Simulation summary

Calculations on a two-dimensional structure of 3R-moly disulfide (3-layer-thick film) with PBE+D3(BJ) yield a hole effective mass mh* harmonically averaged over directions of 0.754 m₀.